Simulation summary

[r2SCAN+rVV10] Pca2_1 HfO2 (111) slab in vacuum (5 cation layers), polarization along c, 2 F⁻ adsorbed on the positive surface and 2 O replaced by F on the negative surface per 45 Å² cell (remark: not checked against measurements; the k-mesh can miss a band edge): bulk-referenced electron affinity (positive polarization face) = 1.55 eV, bulk-based EA of the negatively polarized surface = 1.50 eV
[r2SCAN+rVV10] a free-standing (011) film of 8 cation layers cut from polar orthorhombic (Pca21) ZrO2, polar axis c, 1×2 cell, with 3 × (F⁻ added on the positive face and O replaced by F on the negative face) per 76 Å² cell (remark: not checked against measurements; it may have no barrier to the lower form; only metastable; the k-mesh can miss a band edge): bulk-referenced electron affinity (positive polarization face) = 3.08 eV, bulk-based EA of the negatively polarized surface = 2.65 eV
[one-shot HSE06 on r2SCAN+rVV10 orbitals and geometries] vacuum-separated Hf0.5Zr0.5O2 (-111) slab containing 5 cation layers and constructed from the monoclinic structure (space group P21/c), Hf planes alternating with Zr planes, HF coverage: 1 per 44 Å² cell on each face (remark: not checked against measurements; sensitive to the arrangement of H; the k-mesh can miss a band edge): electron affinity (EA) from the bulk conduction band minimum, higher-vacuum-level face = 2.11 eV, Eea relative to the bulk conduction-band edge (face with the lower vacuum energy) = 2.03 eV